Calculated properties

According to LDA, a (010)-oriented surface of demicheleite-(I) (bismuth sulfoiodide) (8.3-Å-thick slab) (remark: doubtful: it includes the strain energy of another functional's geometry) has a γ_surf of 0.4 J/m2.

According to LDA, a (0001)-oriented surface of hexagonal Mo3InSe3 in P63/m (11.1-Å-thick slab) has a γ_surf of 1.1 J/m2.

At the LDA level, a (100)-oriented surface of orthorhombic WMoN2 in Imm2 (4.3-Å-thick slab) (remark: doubtful: it includes the strain energy of another functional's geometry) shows a γ_surf of 2.7 J/m2.

According to PBE, a (101)-oriented surface of tetrataenite (NiFe) (12.1-Å-thick slab) (remark: doubtful: it includes the strain energy of another functional's geometry) has a γ_surf of 2.1 J/m2.

At the LDA level, a (010)-oriented surface of oP10-chromium tetraboride (10.9-Å-thick slab) (remark: doubtful: it includes the strain energy of another functional's geometry) shows a γ_surf of 4.7 J/m2.

According to MACE-MPA-0 (machine-learned potential), the (100) surface of TiW in Cmmm (4.7 Å film) has a γ_surf of 2.6 J/m2.

At the SevenNet-0 (machine-learned potential) level, a (11-20)-oriented surface of wurtzite gallium phosphide in P63mc (9.6-Å-thick slab) shows a γ_surf of 0.6 J/m2. When GaP (F-43m) is measured, the surface energy is 2.6 J/m² (single crystal, (100) face, indentation bend fracture).

According to MACE-MPA-0+D3(BJ) (machine-learned potential), a (0001)-oriented surface of alpha-quartz silica in P3221 (9.2-Å-thick slab) has a γ_surf of 2.4 J/m2. In experiments on SiO2 (quartz, P3121), the mean surface energy is 0.78 J/m² (powder).